Simulation summary

monoclinic In₂Sr₂O₅ (C2/m), holes
functional: HSE06 + SOC
Seebeck coefficient (1e+18 cm⁻³ doping, 600 K): 737 μV K⁻¹
Seebeck coefficient (1e+19 cm⁻³ doping, 600 K): 538 μV K⁻¹
Seebeck coefficient (1e+20 cm⁻³ doping, 600 K): 341 μV K⁻¹
Seebeck coefficient (1e+21 cm⁻³ doping, 600 K): 157 μV K⁻¹

rhombohedral AuAgF₆ (R3̄), holes
functional: HSE06 + SOC
Seebeck coefficient (1e+18 cm⁻³ doping, 600 K): 783 μV K⁻¹
Seebeck coefficient (1e+19 cm⁻³ doping, 600 K): 584 μV K⁻¹
Seebeck coefficient (1e+20 cm⁻³ doping, 600 K): 386 μV K⁻¹
Seebeck coefficient (1e+21 cm⁻³ doping, 600 K): 190 μV K⁻¹

trigonal GaCuSe₂ (P3m1), electron transport
functional: r2SCAN + SOC
remark: The undoped crystal's own electrons and holes change the coefficient by 10 μV/K or more up to 10²⁰ per cm³ at 300 K, up to 10²⁰ at 600 K and up to 10²¹ at 900 K, and the second set's often at heavier doping and lower temperature too. Those values hang on the overlap, and on giving electrons and holes the same relaxation time. r2SCAN can close a real gap. HSE06 gives these bands no gap
Seebeck coefficient (1e+18 cm⁻³ doping, 600 K): -22 μV K⁻¹
Seebeck coefficient (1e+19 cm⁻³ doping, 600 K): -23 μV K⁻¹
Seebeck coefficient (1e+20 cm⁻³ doping, 600 K): -32 μV K⁻¹
Seebeck coefficient (1e+21 cm⁻³ doping, 600 K): -66 μV K⁻¹

Ba2Ca2Sb2S (I4/mmm), electrons
functional: HSE06 + SOC
Seebeck coefficient (1e+18 cm⁻³ doping, 600 K): -445 μV K⁻¹
Seebeck coefficient (1e+19 cm⁻³ doping, 600 K): -253 μV K⁻¹
Seebeck coefficient (1e+20 cm⁻³ doping, 600 K): -100 μV K⁻¹

monoclinic ZnBa₂AsN (P2₁/m), electron transport
functional: HSE06 + SOC
Seebeck coefficient (1e+18 cm⁻³ doping, 600 K): -664 μV K⁻¹
Seebeck coefficient (1e+19 cm⁻³ doping, 600 K): -466 μV K⁻¹
Seebeck coefficient (1e+20 cm⁻³ doping, 600 K): -269 μV K⁻¹
Seebeck coefficient (1e+21 cm⁻³ doping, 600 K): -92 μV K⁻¹

rhombohedral BiAgTe₂ (R3̄m), electron transport
functional: r2SCAN + SOC
remark: The undoped crystal's own electrons and holes change the coefficient by 10 μV/K or more up to 10²⁰ per cm³ at 300 K, up to 10²⁰ at 600 K and up to 10²⁰ at 900 K, and the second set's often at heavier doping and lower temperature too. Those values, of which some even have their sign reversed, hang on the overlap, and on giving electrons and holes the same relaxation time. r2SCAN can close a real gap. HSE06 gives these bands a gap of 0.15 eV
Seebeck coefficient (1e+18 cm⁻³ doping, 600 K): 22 μV K⁻¹
Seebeck coefficient (1e+19 cm⁻³ doping, 600 K): 13 μV K⁻¹
Seebeck coefficient (1e+20 cm⁻³ doping, 600 K): -63 μV K⁻¹
Seebeck coefficient (1e+21 cm⁻³ doping, 600 K): -72 μV K⁻¹

Sr3BN3 (P4/mmm), holes
functional: r2SCAN + SOC
remark: The undoped crystal's own electrons and holes change the coefficient by 10 μV/K or more up to 10¹⁸ per cm³ at 900 K, and the second set's often at heavier doping and lower temperature too. Those values hang on the gap, and on giving electrons and holes the same relaxation time. r2SCAN usually makes a gap too narrow. HSE06 gives these bands a gap of 1.30 eV
Seebeck coefficient (1e+18 cm⁻³ doping, 600 K): 648 μV K⁻¹
Seebeck coefficient (1e+19 cm⁻³ doping, 600 K): 451 μV K⁻¹
Seebeck coefficient (1e+20 cm⁻³ doping, 600 K): 256 μV K⁻¹
Seebeck coefficient (1e+21 cm⁻³ doping, 600 K): 79 μV K⁻¹

BaAg2SiSe4 (I222), electrons
functional: r2SCAN + SOC
remark: The undoped crystal's own electrons and holes change the coefficient by 10 μV/K or more up to 10¹⁸ per cm³ at 900 K, and the second set's often at heavier doping and lower temperature too. Those values hang on the gap, and on giving electrons and holes the same relaxation time. r2SCAN usually makes a gap too narrow. HSE06 gives these bands a gap of 1.23 eV
Seebeck coefficient (1e+18 cm⁻³ doping, 600 K): -411 μV K⁻¹
Seebeck coefficient (1e+19 cm⁻³ doping, 600 K): -224 μV K⁻¹
Seebeck coefficient (1e+20 cm⁻³ doping, 600 K): -102 μV K⁻¹

orthorhombic ZnSrO₂ (Pna2₁), holes
functional: r2SCAN + SOC
remark: The holes are so heavy that they may hop rather than move in bands, which the calculation assumes
Seebeck coefficient (1e+18 cm⁻³ doping, 600 K): 860 μV K⁻¹
Seebeck coefficient (1e+19 cm⁻³ doping, 600 K): 662 μV K⁻¹
Seebeck coefficient (1e+20 cm⁻³ doping, 600 K): 464 μV K⁻¹
Seebeck coefficient (1e+21 cm⁻³ doping, 600 K): 266 μV K⁻¹

monoclinic In₄SiS₄ (Cc), electron transport
functional: HSE06 + SOC
Seebeck coefficient (1e+18 cm⁻³ doping, 600 K): -661 μV K⁻¹
Seebeck coefficient (1e+19 cm⁻³ doping, 600 K): -463 μV K⁻¹
Seebeck coefficient (1e+20 cm⁻³ doping, 600 K): -268 μV K⁻¹
Seebeck coefficient (1e+21 cm⁻³ doping, 600 K): -81 μV K⁻¹

orthorhombic LuLaO₃, electron transport
functional: r2SCAN + SOC
Seebeck coefficient (1e+18 cm⁻³ doping, 600 K): -751 μV K⁻¹
Seebeck coefficient (1e+19 cm⁻³ doping, 600 K): -553 μV K⁻¹
Seebeck coefficient (1e+20 cm⁻³ doping, 600 K): -356 μV K⁻¹
Seebeck coefficient (1e+21 cm⁻³ doping, 600 K): -173 μV K⁻¹

tetragonal BeAg₂GeS₄ (I4̄), electron transport
functional: HSE06 + SOC
Seebeck coefficient (1e+18 cm⁻³ doping, 600 K): -416 μV K⁻¹
Seebeck coefficient (1e+19 cm⁻³ doping, 600 K): -229 μV K⁻¹
Seebeck coefficient (1e+20 cm⁻³ doping, 600 K): -116 μV K⁻¹
Seebeck coefficient (1e+21 cm⁻³ doping, 600 K): -59 μV K⁻¹